Calculated properties

According to HISS, C replacing O, plus added F, near the interface of an amorphous Al2O3 layer on amorphous InGaZnO4 (1.2 Å into the a-InGaZnO4 from interface 1) (remark: one site in one model; shallow levels aren't counted; a nearby site is lower; a lower state of another sort isn't counted; includes a wider rearrangement of the stack; its depth differs with its charge) has a stable charge state at the a-InGaZnO4 VBM of 5 e and a stable charge q with the Fermi energy at the amorphous InGaZnO4 conduction-band edge of 3 e.
According to DFT-r2SCAN, an O vacancy decorated with NH near the interface of amorphous SiO2 on amorphous InGaZnO4 (3.3 Å into the a-InGaZnO4 from interface 1) (remark: one site in one model; shallow levels aren't counted; the passivant doesn't stay bonded at the defect; includes a wider rearrangement of the stack; a more oxidized form may be more stable; its depth differs with its charge) has a stable charge state at the a-InGaZnO4 VBM of 6 e.
At the TASK level, V_O + 2 F near the a-HfO2/a-InGaZnO4 interface (2.0 Å into the a-InGaZnO4 from interface 2) (remark: one site in one model; shallow levels aren't counted; the defect moves or rebonds away from this site) shows a stable charge state at the a-InGaZnO4 VBM of 2 e and a stable charge q with the Fermi energy at the amorphous InGaZnO4 conduction-band edge of 0.00 e.